Calculated properties

Task: estimate the PET-OMat-S (machine-learned potential) result for a neutral cobalt vacancy (V_Co) in lanthanum cobalt boride (LaCo2B2) (space group No. 139) (25-atom cell, from the pure elements).
Answer: formation energy E_f 3.19 eV

Task: estimate the DFT (PBEsol) result for the (11-20) surface of AlB2-type HfB2 (space group P6/mmm) (4.7 Å film).
Answer: average DOS within approximately ±0.2 eV of the Fermi level 0.378 states/eV per atom

Q: What does SevenNet-0 (machine-learned potential) give for AlAsGa2P2 (space group No. 8)?
A: The formation energy from the elements is -0.48 eV atom⁻¹.

Task: estimate the DFT (PBEsol) result for a (010)-oriented surface of barium copper fluoride (BaCuF4) (space group No. 36) (7.1 Å film).
Answer: surface energy σ 0.29 J/m^2

Task: estimate the DFT (PBEsol) result for TlIn3SbBi3 (space group Amm2).
Answer: average DOS within approximately ±0.4 eV of the Fermi level 0.421 states/eV per atom

Q: What does DFT (PBE) give for the (001) PdPtS2Se2 surface (space group No. 14) (11.3 Å film) (remark: doubtful: the gap is so narrow that the bands may be crossed or inverted)?
A: The theoretical lowest direct band-gap energy E_dir is 0.446 eV.

Task: estimate the DFT (PBE) result for the (11-20) surface of CuPt-ordered InAlP2 (space group R3m) (6.1 Å film).
Answer: ionization energy 5.45 eV

Task: estimate the PBE+D3 result for the (10-10) indium mononitride surface (15.5 Å film) (remark: doubtful: it includes the strain energy of another functional's geometry).
Answer: surface energy σ 1.41 J/m^2